Calculated properties

The band of the O-H stretch of hydrogen-bonded OH bonded to Si (the 2nd highest in wavenumber of 4 such; one mode per cell) at the reacting site before the step Si-O-H* + HfCl4 → Si-O-HfCl3* + HCl (earlier: SiCl4 binds at O-H and loses Cl as HCl, then H2O replaces the grafted group's Cl with OH, releasing HCl (three times)) on alpha-cristobalite SiO₂ (101) surface carrying 4.9 × 10¹⁴ single silanols/cm² (1.6 nm² cell) was studied in PBEsol (remark: not checked against measurements), where its out-of-plane IR intensity per cell equals 39 km/mol.